First-principles data

Q: What does r2SCAN give for rhombohedral NaH3F4 (R32)?
A: The electronic permittivity is 1.66, the lowest optical vibration at Γ is 75 cm⁻¹ and the highest vibration at Γ, with the longitudinal shift is 2931 cm⁻¹.

Q: What does r2SCAN give for Ag3BeTeI3 (R3m)?
A: The formation energy is -0.28 eV/atom.

Task: estimate the r2SCAN result for SrCaSi (Pnma).
Answer: electronic permittivity 12.17, lowest optical vibration at Γ 73 cm⁻¹ and highest vibration at Γ, with the longitudinal shift 277 cm⁻¹

Q: What does an optimally tuned hybrid (PBE-based) give for Bi2OS2 (P4/nmm)?
A: The tuned share of exact exchange at short range is 22.8 % and the spread of the Wannier function that it's tuned on is 2.79 Å².